Simulation summary

Compound; System; Functional; Remark; Result
formation of SiF(OH)₃ and PH₃ from HF and Si(OH)₃(PH₂) in aqueous solution; in pure water, 1 M undissociated molecules, continuum solvation only; PBE0-D3(BJ)/SMD//B3LYP-D4; "checked against only a few measurements; the continuum hydrates HF too weakly"; G(products) − G(reactants) at 25 °C -116.1 kJ mol⁻¹
formation of SiHF₃ and SiF₃(OH) from SiF₃(SiF₃) and H₂O in aqueous solution; in pure water, 1 M undissociated molecules, continuum solvation only; ωB97M-V/SMD//B3LYP-D4; checked against only a few measurements; "G(products) − G(reactants) at 25 °C -155.3 kJ mol⁻¹; Δ_rE (electronic) -138.2 kJ mol⁻¹"
the aqueous reaction HF + Hf(OH)3(OHfF3) → HfF4 + Hf(OH)4; undissociated molecules at 1 mol/L in pure water, no explicit solvent; ωB97M-V/C-PCM//B3LYP-D4; checked against only a few measurements; G(products) − G(reactants) at 25 °C -17.9 kJ mol⁻¹
solution-phase reaction Sn(OH)(CH₃)₂(OSn(OH)₂(CH₃)) + H₃PO₄ = Sn(OH)(CH₃)₂(OP(O)(OH)₂) + Sn(OH)₃(CH₃) (as written, in water); in pure water, 1 M undissociated molecules, continuum solvation only; ωB97M-V/C-PCM//B3LYP-D4; checked against only a few measurements; G(products) − G(reactants) at 25 °C -35.9 kJ mol⁻¹
the aqueous reaction CH3C(O)OOH + SiF3(SiH2CH3) → CH3COOH + SiF3(OSiH2CH3); undissociated molecules at 1 mol/L in pure water, no explicit solvent; r²SCAN-D4/SMD//B3LYP-D4; checked against only a few measurements; G(products) − G(reactants) at 25 °C -532.9 kJ mol⁻¹
formation of H₂SO₄ and GeH₂(OH)(GeH₃) from S(O)₂(OH)(OOH) and GeH₃(GeH₃) in aqueous solution; in pure water, 1 M undissociated molecules, continuum solvation only; ωB97M-V/C-PCM//B3LYP-D4; checked against only a few measurements; G(products) − G(reactants) at 25 °C -366.4 kJ mol⁻¹
formation of SiF₃(OSiH₂SiH₃) and H₂O from SiF₃(SiH₂SiH₃) and H₂O₂ in aqueous solution; in pure water, 1 M undissociated molecules, continuum solvation only; PBE0-D3(BJ)/SMD//B3LYP-D4; checked against only a few measurements; G(products) − G(reactants) at 25 °C -501.7 kJ mol⁻¹
formation of SiH₃(NH₂) and Si(NH₂)₂(OOH)(OSiH₃) from Si(NH₂)₂(OSiH₃)(NHSiH₃) and H₂O₂ in aqueous solution; in pure water, 1 M undissociated molecules, continuum solvation only; DLPNO-CCSD(T)/CBS//B3LYP-D4 plus ωB97M-V/SMD solvation; checked against only a few measurements; G(products) − G(reactants) at 25 °C -19.2 kJ mol⁻¹
formation of H₂SO₄ and SiH(OH)(GeH₃)₂ from S(O)₂(OH)(OOH) and SiH₂(GeH₃)₂ in aqueous solution; in pure water, 1 M undissociated molecules, continuum solvation only; ωB97M-V/C-PCM//B3LYP-D4; checked against only a few measurements; G(products) − G(reactants) at 25 °C -420.4 kJ mol⁻¹
the aqueous reaction SiH3(NH2) + H2O2 → SiH2(OH)(NH2) + H2O; undissociated molecules at 1 mol/L in pure water, no explicit solvent; DLPNO-CCSD(T)/CBS//B3LYP-D4 plus ωB97M-V/SMD solvation; checked against only a few measurements; G(products) − G(reactants) at 25 °C -450.9 kJ mol⁻¹
the aqueous reaction HF + Si(NH2)(SiH3)2(NHSiH3) → SiH3(NH2) + SiF(NH2)(SiH3)2; undissociated molecules at 1 mol/L in pure water, no explicit solvent; r²SCAN-D4/SMD//B3LYP-D4; "checked against only a few measurements; the continuum hydrates HF too weakly"; G(products) − G(reactants) at 25 °C -78.8 kJ mol⁻¹
transformation of Sn(OH)(CH₃)₂(OSn(OH)₂(CH₃)) into Sn(OH)(CH₃)₂(OOH) and Sn(OH)₃(CH₃) by reaction with H₂O₂ under aqueous conditions; in pure water, 1 M undissociated molecules, continuum solvation only; LC-ωPBE-D3(BJ)/SMD//B3LYP-D4; checked against only a few measurements; G(products) − G(reactants) at 25 °C 2.9 kJ mol⁻¹
formation of SiF₄ and SbH₃ from HF and SiF₃(SbH₂) in aqueous solution; in pure water, 1 M undissociated molecules, continuum solvation only; r²SCAN-D4/SMD//B3LYP-D4; "checked against only a few measurements; the continuum hydrates HF too weakly"; G(products) − G(reactants) at 25 °C -100.6 kJ mol⁻¹
solution-phase process SiF₃(Ge(SiH₃)₃) + H₂O → SiF₃(OH) + GeH(SiH₃)₃ (solvent: water); in pure water, 1 M undissociated molecules, continuum solvation only; ωB97M-V/C-PCM//B3LYP-D4; checked against only a few measurements; G(products) − G(reactants) at 25 °C -98.0 kJ mol⁻¹
the aqueous reaction HF + Si(OH)3(SiH(SiH3)2) → SiF(OH)3 + SiH2(SiH3)2; undissociated molecules at 1 mol/L in pure water, no explicit solvent; DLPNO-CCSD(T)/CBS//B3LYP-D4 plus ωB97M-V/SMD solvation; "checked against only a few measurements; the continuum hydrates HF too weakly"; G(products) − G(reactants) at 25 °C -152.5 kJ mol⁻¹
formation of Si(NH₂)₃(OSiH₃) and H₂O from Si(NH₂)₃(SiH₃) and H₂O₂ in aqueous solution; in pure water, 1 M undissociated molecules, continuum solvation only; r²SCAN-D4/SMD//B3LYP-D4; checked against only a few measurements; G(products) − G(reactants) at 25 °C -536.2 kJ mol⁻¹